DFT (r2SCAN) run on MoSiTi (space group Ima2, No. 46), Ge_Si, 1/8 substitution finished: lattice constant a = 4.974 Å, lattice constant b = 6.024 Å, lattice constant c = 5.961 Å, mean distance from the doped site to its 10 nearest neighbours = 2.581 Å, change in volume per atom = 0.657 %
DFT (PBEsol) run on W2Mo5 (space group C2/m), (100) surface, 4.7 Å film finished: density of states within about 0.2 eV of the Fermi level = 1.137 states/eV per atom
DFT (PBE) run on GeN8Si5 (space group I-4, No. 82), C_N (next to 1 Ge and 2 Si), 1/16 substitution (remark: doubtful) finished: theoretical gap between filled and empty levels = 0.893 eV
DFT (PBEsol) run on rhombohedral Sb (space group R-3m, No. 166), H_i^{×}, 32-atom cell, chemical potentials of the pure elements finished: defect formation energy = 0.97 eV
DFT (PBEsol) run on NW (space group P6_3mc, No. 186), (10-10) surface plane, 5.0 Å thick layer finished: surface energy = 1.40 J/m2
DFT (PBE) run on anatase-type ZrO2 (space group I41/amd), (001) surface, 5.3 Å film finished: ionization energy = 5.89 eV
DFT (r2SCAN) run on K3Ni2O4Rb (space group Amm2, No. 38) (remark: doubtful: it includes the strain energy of another functional's geometry) finished: energy of mixing from Rb2NiO2 and K2NiO2 in the I4/mmm structure = 7.073 meV/atom
r2SCAN+rVV10 run on TiCrC2 (space group R-3m), (11-20) surface, 8.8 Å film finished: density of states within about 0.2 eV of the Fermi level = 0.430 states/eV per atom